Within r2SCAN, rhombohedral ordered Ga$_{0.5}$Al$_{0.5}$Bi [R3m, No. 160] (remark: without LO-TO splitting) is found to have a top optical phonon of 288 cm⁻¹.

rhombohedral Te$_2$As$_2$Se [R$\bar{3}$m, No. 166] was studied in PBEsol+D3 (remark: without LO-TO splitting), where its top optical phonon equals 221 cm⁻¹.

tetragonal In-Ir-Ag compound In$_3$Ir$_2$Ag [P4/mmm, No. 123] (lattice parameters set to Cd$_3$Ir$_2$Ag values) was studied in r2SCAN (remark: without LO-TO splitting), where its top optical phonon equals 184 cm⁻¹.

Within PET-OMAD-S (machine-learned potential), cubic MgHf$_3$N$_4$ (magnesium hafnium nitride) [Pm$\bar{3}$m, No. 221] (+2.4% [001]/[110] shear strain) (remark: without LO-TO splitting) is found to have a top optical phonon of 549 cm⁻¹.

cubic Ru$_4$NiPd$_3$P$_4$ (ruthenium nickel palladium phosphide) [P$\bar{4}$3m, No. 215] was studied in HSE06 (remark: without LO-TO splitting), where its top optical phonon equals 427 cm⁻¹.

Within HSE06, tetragonal Zr-Cd compound Zr$_4$Cd [I4/mmm, No. 139] (remark: without LO-TO splitting) is found to have a top optical phonon of 200 cm⁻¹.

rock-salt scandium monoselenide (biaxially strained by -2% in the (001) plane) was studied in MACE-MPA-0 (machine-learned potential) (remark: without LO-TO splitting), where its top optical phonon equals 229 cm⁻¹.

Sr3CaS4 [P4/mmm] was studied in MACE-MPA-0+D3(BJ) (machine-learned potential) (remark: without LO-TO splitting), where its top optical phonon equals 274 cm⁻¹.

Within r2SCAN, LaY2O4I [P4/mmm] (remark: without LO-TO splitting) is found to have a top optical phonon of 527 cm⁻¹.

orthorhombic Mn$_5$As (manganese arsenide) [Cmmm, No. 65] was studied in MACE-MPA-0 (machine-learned potential) (remark: without LO-TO splitting), where its top optical phonon equals 209 cm⁻¹.

Cu2SnS3 [Cc] (at 3 GPa) was studied in r2SCAN (remark: without LO-TO splitting), where its top optical phonon equals 371 cm⁻¹.

Within r2SCAN, monoclinic ordered Ta$_{0.5}$Nb$_{0.5}$As$_2$ [Cm, No. 8] (uniaxial strain ∥ [001]: +3%) (remark: without LO-TO splitting) is found to have a top optical phonon of 274 cm⁻¹.

Within r2SCAN, tetragonal SrNbNO$_2$ [P4mm, No. 99] (+3% [100]/[001] shear strain) (remark: without LO-TO splitting) is found to have a top optical phonon of 835 cm⁻¹.

orthorhombic Zr$_2$HgN (zirconium mercury nitride) [Cmcm, No. 63] (lattice parameters set to Zr$_2$ZnN values) was studied in PET-OMat-S (machine-learned potential) (remark: without LO-TO splitting), where its top optical phonon equals 557 cm⁻¹.

Within PET-OMat-S+D3(BJ) (machine-learned potential), MgSiS3 [R-3] (remark: without LO-TO splitting) is found to have a top optical phonon of 466 cm⁻¹.

Within PBEsol, tetragonal YbRu$_2$P$_2$ (ytterbium ruthenium phosphide) [I4/mmm, No. 139] (remark: without LO-TO splitting) is found to have a top optical phonon of 426 cm⁻¹.

monoclinic Ga$_2$Al$_2$N$_3$P [Cm, No. 8] was studied in PBEsol (remark: without LO-TO splitting), where its top optical phonon equals 658 cm⁻¹.

Within SevenNet-l3i5 (machine-learned potential), cubic Mn-Ni compound MnNi$_7$ [Fm$\bar{3}$m, No. 225] (remark: without LO-TO splitting) is found to have a top optical phonon of 307 cm⁻¹.

Within r2SCAN, rhombohedral Pb$_3$Sc$_4$O$_9$ (lead scandium oxide) [R$\bar{3}$, No. 148] (remark: without LO-TO splitting) is found to have a top optical phonon of 737 cm⁻¹.

Within r2SCAN, ZrTiTa4Mo6 [C2/m] (remark: without LO-TO splitting) is found to have a top optical phonon of 249 cm⁻¹.

InHgF3 [Pm-3m] was studied in vdW-DF-cx (remark: without LO-TO splitting), where its top optical phonon equals 450 cm⁻¹.

orthorhombic Sc-Ru-Pt compound Sc$_3$Ru$_2$Pt [Cmmm, No. 65] was studied in PET-OMat-S (machine-learned potential) (remark: without LO-TO splitting), where its top optical phonon equals 266 cm⁻¹.

orthorhombic CaZn$_3$S$_2$Se$_2$ [Amm2, No. 38] was studied in PBEsol (remark: without LO-TO splitting), where its top optical phonon equals 338 cm⁻¹.

orthorhombic AuC$_2$N$_3$ [Cmcm, No. 63] was studied in r2SCAN+D3(BJ) (remark: without LO-TO splitting), where its top optical phonon equals 2436 cm⁻¹.

monoclinic Cd$_3$In$_2$GaBi$_3$S$_3$ [Cm, No. 8] was studied in MACE-MPA-0 (machine-learned potential) (remark: without LO-TO splitting), where its top optical phonon equals 258 cm⁻¹.

CsKTiF6 [P312] was studied in r2SCAN+D3(BJ) (remark: without LO-TO splitting), where its top optical phonon equals 594 cm⁻¹.

trigonal ordered HfS$_{0.5}$SeTe$_{0.5}$ [P3m1, No. 156] (uniaxial strain ∥ [11$\bar{2}$0]: +1.5%) was studied in rVV10 (remark: without LO-TO splitting), where its top optical phonon equals 277 cm⁻¹.

Within HSE12s, orthorhombic Hf-Zn compound HfZn$_5$ [Cmmm, No. 65] (remark: without LO-TO splitting) is found to have a top optical phonon of 193 cm⁻¹.

Within HSE06, tetragonal Sc-Ag compound Sc$_2$Ag$_3$ [I4/mmm, No. 139] (P = 5 GPa) (remark: without LO-TO splitting) is found to have a top optical phonon of 250 cm⁻¹.

hexagonal Sc-Pt-Sn compound ScPtSn [P6$_3$mc, No. 186] was studied in PBEsol (remark: without LO-TO splitting), where its top optical phonon equals 234 cm⁻¹.

Within PET-MAD-S 1.6 (machine-learned potential), In6AlP7 [I-4m2] (remark: without LO-TO splitting) is found to have a top optical phonon of 415 cm⁻¹.

Within r2SCAN, TiRuFeGe [F-43m] (+1.5% uniaxial strain along [001]) (remark: without LO-TO splitting) is found to have a top optical phonon of 274 cm⁻¹.